When Zn on the Al site complexed with Zn on the Al site in alpha-alumina (R-3c, No. 167) (charge +1, spin 3/2, about C1 symmetry, nucleus: Al with 6 O at 1.83 to 1.98 Å, 1.95 Å from the atom with the most spin) is calculated with HSE06 hybrid DFT (remark: the ground state is unsure; the isotropic part lacks core polarization), the smallest-magnitude principal value of the ²⁷Al hyperfine tensor is -8.43 MHz, the intermediate-magnitude principal component of A(²⁷Al) is -8.63 MHz and the principal ²⁷Al hyperfine coupling of largest magnitude is -9.00 MHz.